Simulation summary

Formula	Symmetry	Theory	Remark	Energy of mixing ΔE_mix (reference states: PbHfSe3 and PbTiSe3, both in space group P-1) [meV per atom]
Pb2HfTiSe6	P-1	PET-MAD-S 1.6 (machine-learned potential)	doubtful: the cell and its end members may not have kept one structure	0.452